- Ga2NiLi (space group No. 225): SevenNet-l3i5 (machine-learned potential) volume 13.0 Å³ per atom
- zincblende SnGe: DFT (PBEsol) volume 28.8 Å³ per atom